DFT results

| crystal | symmetry | case | theory | remark | result |
|---|---|---|---|---|---|
| hexagonal RhIrMg4Ge2 | P-6m2 | - | HISS | - | computed band gap 0.0 eV |
| tetragonal Ga3ZnY4 | P4/mmm | - | PET-OMat-S (machine-learned potential) | - | elastic constant C44 54.97 GPa; Poisson's ratio (Hill average) 0.308; longitudinal speed of sound in a polycrystal 4.177 km/s; transverse speed of sound in a polycrystal 2.200 km/s; elastic Debye temperature 258.2 K |
| cubic PtIrScMg | F-43m | - | SCAN+rVV10 | - | formation energy -1.1 eV/atom |
| tetragonal Cu5Co4 | I4/mmm | cell parameters taken from Co4Pt5 | MACE-MPA-0 (machine-learned potential) | - | lowest optical phonon at the zone centre (negative if imaginary) 76.27 cm⁻¹ |
| Sr2OS | R-3m | - | MS1 | - | volume 22 Å³/atom |
| tetragonal SnMnCd | P4/nmm | - | HSE06 hybrid DFT | not the ground state; doubtful: it includes the strain energy of another functional's geometry | formation energy 0.0 eV/atom |
| monoclinic W3SiGe5 | C2 | [001], [010] shear strain component = +3.6% | DFT (PBEsol) | - | energy relative to the unstrained cell 6.171 meV/atom; shear stress 3.757 GPa |
| tetragonal ordered CsNaSe0.5Te0.5 | P4mm | - | DFT-LDA | - | volume 34 Å³/atom |
| tetragonal InZnScLu | I4/mmm | - | DFT (PBEsol) | - | density of states within about 0.4 eV of the Fermi level 0.657 states/eV per atom; shear modulus (Hill average) 39.33 GPa; Young's modulus (Hill average) 100.5 GPa; highest zone-centre vibration of the computed cell 207.4 cm⁻¹; energy of mixing from Sc2ZnIn and Lu2ZnIn in the P4/mmm structure 6.561 meV/atom; Poisson's ratio (Hill average) 0.278 |
| tetragonal FeZnSb | P4/nmm | - | PBEsol+SOC | - | density of states within about 0.2 eV of the Fermi level 0.716 states/eV per atom |
| monoclinic SnCd2Te2Se2 | P2 | under 6 GPa | PET-OMat-S (machine-learned potential) | - | volume 29 Å³/atom |
| trigonal Al2In4AsSb5 | P3m1 | under biaxial strain of +2% in the (0001) plane | HSE06 hybrid DFT | - | computed band gap 0.3 eV |